Calculated properties

compound	symmetry	functional	local spin moment on Os [μB]
rutile-type OsO2	-	HSEsol	0.83
hexagonal Laves phase ScOs2	-	rVV10	0.00
C14 YOs2	P63/mmc	r2SCAN+D4	0.00
RbOs2O6	Fd-3m	r2SCAN+rVV10	0.65